| compound | space group | method | remark | excess enthalpy over a mechanical mixture of R3m SrTlSCl and R3m BaTlSCl [meV atom⁻¹] |
|---|---|---|---|---|
| BaSr2Tl3S3Cl3 | Cm | sX-LDA | - | -1.453 |
| Ba2SrTl3S3Cl3 | Cm | HSE06 hybrid DFT | doubtful: it includes the strain energy of another functional's geometry | 0.438 |